rev-vdW-DF2//r²SCAN+rVV10 predicts that the reaction Ru(EtCp)2 → C14H17Ru* + H* (by C-H scission; Ru(EtCp)2 = bis(ethylcyclopentadienyl)ruthenium) at a full inhibitor layer of butanethiol (bound by BuSH + OH* → C4H9S* + H2O; 3.8 per nm²), less one molecule per cell, on disordered RuO2 layer on Ru(0001), with 3.8 OH per nm² (a model of ruthenium's native oxide) (1.57 nm² cell) (remark: not checked against measurements; its electronic state is in doubt; one patch of a glass that a learned potential made; the reference layer relaxed to a lower form) has a ΔE, separated reactants → adsorbed products of 1.19 eV.
optB88-vdW//r²SCAN+rVV10 predicts that the reaction [C3H2N2]H* + MoCl5 → [C3H2N2]MoCl4* + HCl at a full inhibitor layer of imidazole (bound by imidazole → C3H3N2* + ½ H2; 6.1 per nm²) on bare W(110) (1.48 nm² cell) (remark: not checked against measurements) has a ΔE, separated reactants → adsorbed products of -1.63 eV and a ΔE, separated reactants → separated products of -1.10 eV.
optB88-vdW//r²SCAN+rVV10 gives the reaction Ge-H* + HfCl4 → Ge-HfCl3* + HCl on germanium (100) surface, 2×1 dimer reconstruction, with one hydrogen atom on each dimer atom (A = 1.28 nm² per cell) (remark: not checked against measurements) a ΔE, separated reactants → adsorbed products of 0.58 eV, a ΔE, separated reactants → separated products of 1.00 eV and an energy cost of desorbing the volatile by-product of 0.41 eV.
HSE06-D3(BJ)//r²SCAN+rVV10 gives the reaction C6H6O3P* + H* → C6H6 + HO3P* at a full inhibitor layer of phenylphosphonic acid (bound by PhPO3H2 + OH* → PC6H5O3* + H* + H2O; 3.3 per nm²) on a-HfO2 with a surface OH coverage of 6.7 per nm² (A = 1.19 nm² per cell) (remark: r2SCAN+rVV10 missed its lab check on layers' densities and losses; one patch of a glass that a learned potential made; other bonds change too) a reaction energy with products adsorbed of 2.37 eV, a reaction energy including product desorption of 3.06 eV and an energy cost of desorbing the volatile by-product of 0.69 eV.
HSE06-D3(BJ)//r²SCAN+rVV10 gives the reaction O-[C5H13O2Si]* + HfCl4 → O-HfCl3* + [C5H13O2Si]Cl at a full inhibitor layer of trimethoxy(propyl)silane (bound by Si(nPr)(OMe)3 + H* → SiC5H13O2* + CH4O; 2.0 per nm²), less one molecule per cell, on amorphous WO3 with 4.1 OH per nm² (a model of tungsten's native oxide) (1.46 nm² cell) (remark: not checked against measurements; one patch of a glass that a learned potential made) a ΔE, separated reactants → separated products of -0.05 eV.
r²SCAN+rVV10 predicts that the reaction [C6H5N]H* + Mn(iPr-amd)2 → [C6H5N]Mn(iPr-amd)* + HiPr-amd (Mn(iPr-amd)2 = bis(N,N'-diisopropylacetamidinato)manganese) at a full inhibitor layer of aniline (bound by aniline → C6H6N* + ½ H2; 4.5 per nm²), less one molecule per cell, on clean (100) surface of TiN (A = 1.78 nm² per cell) (remark: not checked against measurements) has a ΔE, separated reactants → adsorbed products of 1.67 eV.
HSE06-D3(BJ)//r²SCAN+rVV10 gives the reaction Mo(CO)6 → Mo(CO)5* + CO on α-cristobalite SiO2(101) with 4.9 OCH3 per nm² (1.63 nm² cell) (remark: not checked against measurements) a ΔE, separated reactants → adsorbed products of 0.62 eV, a ΔE, separated reactants → separated products of 0.69 eV and an energy cost of desorbing the volatile by-product of 0.07 eV.
rev-vdW-DF2//r²SCAN+rVV10 gives the reaction Ru(EtCp)* + H2 → RuH* + EtCpH on amorphous TiO2 with 4.1 OH per nm², carrying the product of O-H* + Ru(EtCp)(NC4H4) → O-Ru(EtCp)* + pyrrole (1.46 nm² cell) (remark: not checked against measurements; one patch of a glass that a learned potential made) a ΔE, separated reactants → separated products of 1.75 eV.
r²SCAN+rVV10 gives the reaction [C6H6N]* + HfCl4 → Cl* + [C6H6N]HfCl3 at a full inhibitor layer of aniline (bound by aniline → C6H6N* + ½ H2; 3.0 per nm²) on clean Rh(111) surface (A = 0.99 nm² per cell) (remark: not checked against measurements; r2SCAN+rVV10's magnetism here may be an artefact) a ΔE, separated reactants → adsorbed products of -1.57 eV.
rev-vdW-DF2//r²SCAN+rVV10 gives the reaction Ru(dmbd)(CO)3 → RuC9H10O3* (in which the surface's O-H bond parts; Ru(dmbd)(CO)3 = tricarbonyl(2,3-dimethylbutadiene)ruthenium) on hydroxylated hexagonal La2O3(0001), with 10.0 OH per nm² (1.20 nm² cell) (remark: not checked against measurements; the slab has a lower form; the surface has many forms, and lower ones may exist) a ΔE, separated reactants → adsorbed products of -1.02 eV.
HSE06-D3(BJ)//r²SCAN+rVV10 gives the reaction N-H* + MoO2Cl2 → N-MoO2Cl* + HCl on silicon (100)-(2×1) surface in which every dimer carries one NH2 group and one hydrogen atom (NH2 always on the same side of the row) (A = 1.18 nm² per cell) (remark: not checked against measurements; the adsorbed by-product has given its proton to another atom) a ΔE, separated reactants → adsorbed products of -1.15 eV and an energy cost of desorbing the volatile by-product of 0.93 eV.
r²SCAN+rVV10 gives the reaction MoCl5 → MoCl4* + Cl* on clean Ru(10-10) surface (A = 0.92 nm² per cell) (remark: not checked against measurements; r2SCAN+rVV10's magnetism here may be an artefact) a ΔE, separated reactants → adsorbed products of -8.13 eV.